| crystal | symmetry | system | measured | theory | result |
|---|---|---|---|---|---|
| zinc blende AlAs(110) slab | F-43m | 8.0 Å film | AlAs (F-43m): ionisation energy = 6 eV | SCAN | ionization energy 5.64 eV |
| Pb<sub>4</sub>Se<sub>3</sub>Te(100) slab | Imm2 | 6.2 Å film | - | LDA | ionization energy 4.67 eV |
| CsCoC4O4 | I-4 | N substituting for O, 1 in 16 | - | PBEsol | net spin moment of the cell 1 μB; largest spin moment on one atom 0.436 μB |
| D019 MoCo3 | P63/mmc | Y substituting for Mo, 1 in 6 | - | PBEsol | lattice constant a 5.082 Å; lattice constant c 4.069 Å; mean distance from the doped site to its 12 nearest neighbours 2.617 Å; change in volume per atom 2.678 % |